Computed values

Task: estimate the PBEsol result for tetragonal Zr-Cu-Ag compound ZrCuAg (I4mm).
Answer: bulk elastic modulus 135 GPa

Q: What does PBEsol give for cubic V-Mo compound V3Mo5 (Im-3m)?
A: The bulk elastic modulus is 254 GPa.

Task: estimate the MACE-MPA-0 (machine-learned potential) result for orthorhombic strontium cadmium selenide (Sr2CdSe3) (Immm).
Answer: bulk elastic modulus 46 GPa

Task: estimate the LDA result for hexagonal Ag-Cu-Sn compound AgCu2Sn2 (P-6m2).
Answer: bulk elastic modulus 98 GPa

Task: estimate the PET-MAD-S 1.6 (machine-learned potential) result for Mg2YZn3 (P4/mmm).
Answer: bulk elastic modulus 56 GPa

Task: estimate the PBEsol result for orthorhombic Mo-Ni compound Mo3Ni (Cmmm).
Answer: bulk elastic modulus 267 GPa

Q: What does HSE06 give for trigonal Ti3C2N (P-3m1)?
A: The bulk elastic modulus is 288 GPa.

Q: What does MACE-MPA-0 (machine-learned potential) give for monoclinic calcium magnesium selenide (Ca5MgSe6) (Cm)?
A: The bulk elastic modulus is 31 GPa.